Simulation summary

cubic RbSb(BF4)F3 in P2_13, gap: HSE06, wavelength: 193, thickness: 500 | r²SCAN with independent particles and HSE06's gap | variation of the optical absorption onset with polarisation 0.00 eV | α at λ = 193 nm 0.00 per μm | IPA optical dielectric constant 2.13 | Abbe number 58.2
rhombohedral KLuO2 in R-3m, gap: HSE06, wavelength: 589, thickness: 500 | r²SCAN with independent particles and HSE06's gap | variation of the optical absorption onset with polarisation 0.16 eV | α at λ = 589 nm 0.00 per μm | IPA optical dielectric constant 3.35 | Abbe number 44.0
Hg2PdF4 in Immm | r²SCAN with independent particles and HSE06's gap | variation of the optical absorption onset with polarisation 0.26 eV
rhombohedral germanium telluride | an independent-particle absorption spectrum (r²SCAN+rVV10, shifted to G0W0's gap) | variation of the optical absorption onset with polarisation 0.14 eV | maximum theoretical power conversion efficiency (PCE) of a solar absorber layer 500 nm thick 19.5 % | α at λ = 1064 nm 5.71 per μm | birefringence at 1064 nm 1.695 | index of refraction n for 1064 nm light 7.94 | calculated absorption onset offset E_onset − Eg 0.27 eV; vs experiment: refractive index 6 (distorted rock-salt, electronic part, low-frequency (long-wavelength) limit)